First-principles data

According to PBEsol, a neutral nitrogen interstitial defect in HgSb₂ (space group P3̄m1, no. 164) (27-atom cell) has an electronic density of states near the Fermi level (within about 0.4 eV) of 0.350 states/eV per atom.
According to HSE06, a neutral missing tungsten atom in Ni₂W (space group P6/mmm, no. 191) (36-atom cell, Ni-rich) (remark: doubtful: it includes the strain energy of another functional's geometry) has a formation energy of 4.1 eV.
Experiment gives undoped Na2In2SiS6 (monoclinic, Cc) a band gap of 3.27 eV. According to HISS, a neutral S interstitial in Na2In2SiS6 (space group Cc) (44-atom cell) has a theoretical largest eigenvalue gap in the neighborhood of the Fermi level of 3.175 eV and a theoretical energy gap between occupied and unoccupied states of 3.175 eV.
According to r2SCAN, a substitutional zinc impurity at the nickel site in Co₂NiPd₃ (space group Cm, no. 8) (1 in 6) (remark: doubtful: the cells may differ in a second way, such as a distortion that only some of them made, so their differences needn't come from the stated change) has a unit-cell parameter a of 13.47 Å, a b of 2.693 Å, a length of lattice vector c of 4.626 Å, a mean dopant–neighbour distance over the 12 closest atoms of 2.665 Å and a relative change in mean atomic volume of 0.841 %.
According to MACE-MPA-0 (machine-learned potential), a neutral cadmium-on-magnesium antisite (site 2 of 2) in CdMg₂O₈Zn₅ (space group P3m1, no. 156) (48-atom cell, from the pure elements) has a formation energy of 3.4 eV.
At the r2SCAN level, a (100)-oriented Cu₃Ir surface (space group P4/nmm, no. 129) (6.7 Å film) shows an electron work function of 4.6 eV.
According to HSE06, K4Sc2In2PO7 (space group Cm) (close pair) has a theoretical largest eigenvalue gap in the neighborhood of the Fermi level of 2.376 eV, a theoretical energy gap between occupied and unoccupied states of 2.376 eV and a pair interaction energy E_int (negative values indicate attraction) of -2.328 eV.
According to PBEsol, a neutral missing nickel atom in Al₃Co₂Ni₂Pt (space group Cmmm, no. 65) (32-atom cell) has an electronic density of states near the Fermi level (within about 0.4 eV) of 0.806 states/eV per atom.
At the PBEsol level, Ag substituting for Pd in MnPd2Ga (space group P4/mmm) (1 in 16) shows an electronic density of states near the Fermi level (within about 0.4 eV) of 0.538 states/eV per atom, a DOS spin polarization near E_F of -59.16 %, a total spin magnetic moment of the cell of 33.09 Bohr magnetons and a maximum local spin moment of 3.818 Bohr magnetons.
According to PBEsol, CoPSe (space group Pca21) has an effective mass of electrons of 1.48 m₀.
According to PBEsol, a substitutional tin impurity at the antimony site in BO₃SbSr₃ (space group P6₃/mmc, no. 194) (1 in 6) has a total spin magnetic moment of the cell of 1 Bohr magnetons and a maximum local spin moment of 0.409 Bohr magnetons.
According to PBEsol, Pb substituting for Ag in AgInSe2 (space group R-3m) (25% Pb) has an electronic density of states near the Fermi level (within about 0.4 eV) of 0.164 states/eV per atom.
According to r2SCAN, a (100)-oriented TiVW surface (space group P4/nmm, no. 129) (6.2 Å film) has an electronic density of states near the Fermi level (within about 0.2 eV) of 1.170 states/eV per atom.
At the HSE06 level, a (100)-oriented Ag₄In₂Zn surface (space group C2/m, no. 12) (11.6 Å film) shows an electron work function of 3.9 eV.
According to r2SCAN, a substitutional gallium impurity at the germanium site in α-cristobalite GeO₂ (1 in 8) has a unit-cell parameter a of 5.029 Å, a length of lattice vector c of 7.096 Å, a mean dopant–neighbour distance over the 4 closest atoms of 1.826 Å and a relative change in mean atomic volume of 1.604 %.
At the MACE-MPA-0 (machine-learned potential) level, Ni4Cu (space group I4/mmm) shows a cell volume per atom of 11 Å^3/atom.
According to r²SCAN+SOC, the (0001) surface of Ti3Mo2 (space group R-3m) (4.6 Å film) has a surface formation energy of 2.3 J m-2.
At the r²SCAN+rVV10 level, a (0001)-oriented Rh₃V surface (space group P6₃/mmc, no. 194) (8.5 Å film) shows an electronic density of states near the Fermi level (within about 0.2 eV) of 1.112 states/eV per atom.
According to r²SCAN+D3(BJ)-ATM, a (010)-oriented Cd₂Se₃Zn surface (space group Imm2, no. 44) (6.3 Å film) has a surface formation energy of 0.5 J m-2.
At the PBEsol level, a (010)-oriented Ba₂CaMoO₆ surface (space group C2/m, no. 12) (8.8 Å film) shows a conduction band minimum below the vacuum level of 3.3 eV.
According to r²SCAN+SOC, a (110)-oriented MgPdRhSc surface (space group F4̄3m, no. 216) (6.7 Å film) has an electronic density of states near the Fermi level (within about 0.2 eV) of 0.470 states/eV per atom.
At the HSE06 level, a (110)-oriented CoNi₃Pt surface (space group I4mm, no. 107) (7.3 Å film) shows a theoretical band gap E_g of 0.0 eV.
At the r2SCAN level, B₃N₆NaPbSr₃ (space group R3̄m, no. 166) shows a Debye temperature from elastic wave velocities of 401.9 K.
According to HSE03, a (110)-oriented Mn₂S₄Ti surface (space group C2/m, no. 12) (9.4 Å film) has an electronic density of states near the Fermi level (within about 0.2 eV) of 0.231 states/eV per atom, a DOS spin polarization near E_F of 92.37 % and a maximum local spin moment of 4.093 Bohr magnetons.